Simulation summary

Cs2Ge2I2ClBr3 (P1, #1) by DFT-LDA => average distance from I to the nearest atom 2.854 angstrom
Cs4HfZrIBr11 (Cm, #8) by DFT (PBEsol) => average distance from I to the nearest atom 2.849 angstrom, average distance from Br to the nearest atom 2.610 angstrom